TaNbTe in P4mm / DFT-LDA / calculated bandgap energy 0.00 eV